First-principles data

We ran r²SCAN on CdThF6 (C2/m) and found that its volume is 12.7 Å^3/atom. We ran GGA-PBE on KSnP (P6_3mc) and found that its volume is 30.4 Å^3/atom. We ran r2SCAN+U on Sr2CoSi2O7 (C2/c) and found that its volume is 13.7 Å^3/atom. We ran r²SCAN on PdTlPb (Cmce) and found that its volume is 24.0 Å^3/atom.